1. monoclinic Ge4La3Zn2 (C2/m): DFT (r2SCAN) shear modulus 43.5 GPa, Young's modulus 109 GPa, Poisson ratio 0.25, density 6.76 g/cm³, hydrostatic bulk modulus 72.0 GPa, universal anisotropy index 0.30
2. rhombohedral Ag3BiS3 (R3c): DFT (r2SCAN) electron mass (in the ab plane) 0.51 m_e, electron mass (along c) 0.41 m_e
3. tetragonal Fe4Ti3V (P4/mmm): DFT (r2SCAN) volume 13.3 Å³/atom
4. tetragonal CoInLa2 (P4/mmm): DFT (r2SCAN) states at the Fermi level per eV per atom of its element (La 5d) 0.68, states at the Fermi level per eV per atom of its element (La 4f) 0.088, states at the Fermi level per eV per atom of its element (Co 3d) 0.20, states at the Fermi level per eV per atom of its element (In 5s) 0.029, states at the Fermi level per eV per atom of its element (In 5p) 0.44